compound  symmetry  system  theory  result
HfOsCoGa  F-43m  -  LDA  density of states N(E) averaged over approximately E_F ± 0.2 eV 0.246 states/eV per atom; Fermi velocity averaged over the Fermi surface 2.552 10⁵ m/s
YbIn2Sb2  P-3m1  on the lattice of YbCd2Sb2  GGA-PBEsol  density of states N(E) averaged over approximately E_F ± 0.2 eV 0.649 states/eV per atom
Ir4NbV3  I4/mmm  -  r²SCAN  density of states N(E) averaged over approximately E_F ± 0.2 eV 1.002 states/eV per atom
Fe3MnB2  Fmm2  -  HSE  density of states N(E) averaged over approximately E_F ± 0.2 eV 0.317 states/eV per atom; electron spin polarization in an energy window around E_F -22.84 %; largest local magnetic moment (spin contribution) 3.303 Bohr magnetons